Computed values

## AgIr2Mg3 (#123)
DFT (PBEsol) results
remark: without LO-TO splitting
highest phonon wavenumber at q = 0 (without LO–TO splitting): 362 cm^-1

## Al6P2AsSb3 (#156), biaxially strained by -1.5% in the (11-20) plane
DFT (r2SCAN) results
remark: without LO-TO splitting
highest phonon wavenumber at q = 0 (without LO–TO splitting): 451 cm^-1

## MgZn4SeTe4 (R3m)
DFT (r2SCAN) results
remark: without LO-TO splitting
highest phonon wavenumber at q = 0 (without LO–TO splitting): 295 cm^-1

## B2 CuPd (#221), biaxially strained by -1.5% in the (111) plane
HISS results
remark: without LO-TO splitting
highest phonon wavenumber at q = 0 (without LO–TO splitting): 227 cm^-1

## Al3CuRu2 (#65), under 5 GPa
PET-OMAD-S (machine-learned potential) results
remark: without LO-TO splitting
highest phonon wavenumber at q = 0 (without LO–TO splitting): 408 cm^-1

## Cd2AgSc (#225), biaxially strained by +0.8% in the (111) plane
hybrid DFT (HSE06) results
remark: without LO-TO splitting
highest phonon wavenumber at q = 0 (without LO–TO splitting): 207 cm^-1

## Ga2Al3As5 (Imm2)
DFT (r2SCAN) results
remark: without LO-TO splitting
highest phonon wavenumber at q = 0 (without LO–TO splitting): 370 cm^-1

## ZnCoSi (#11), in the CoAlSi lattice
MACE-MPA-0 (machine-learned potential) results
remark: without LO-TO splitting
highest phonon wavenumber at q = 0 (without LO–TO splitting): 407 cm^-1